DFT results

PBEsol on HSE06 geometries predicts that Al substituting for Si next to C on the Si site in β-silicon carbide (3C polytype, charge 0, spin 1/2, about Cs symmetry, nucleus: C with 1 C at 1.59 Å, 2 Si at 1.94 Å and 1 Al at 2.19 Å, with the most spin) has a ¹³C Fermi contact term a of 25.4 MHz, a dipolar ¹³C hyperfine coupling constant T (A∥ = a_iso + 2T) of 27.8 MHz and a spin density integrated over the atom's Voronoi cell of 0.292 electrons.